Computed values

1. SnRuSr2O6 [C2/m]: DFT-PBE formation energy -1.97 eV per atom
2. Cu2Cd [I4/mmm]: DFT-PBE formation energy 0.06 eV per atom; vs experiment: Cu2Cd (MgZn2 type (C14), P63/mmc): formation enthalpy = -6.4 kJ/mol (298 K)
3. nickelskutterudite (NiAs3) [Im-3]: revPBE formation energy -0.18 eV per atom
4. AlIr4Ti [F-43m]: DFT-PBEsol formation energy -0.17 eV per atom